GaBiO$_{3}$ (space group Cm, No. 8) was studied in r2SCAN+U, where its V/N equals 14 Å3/atom.